First-principles data

We ran r²SCAN on lateral Ta diffusion within the coincidence-lattice interface of Rh(111) on Ti-terminated TiN(111) (16:13 lattice match, 13.9° rotation, strains of -0.4% and -0.4% in TiN) (remark: this method missed its lab check; an idealized interface; metastable, as the host can rebuild around the defect) and found that its energy of the Ta_Rh–V_Rh pair relative to the most stable Ta state there is 1.29 eV.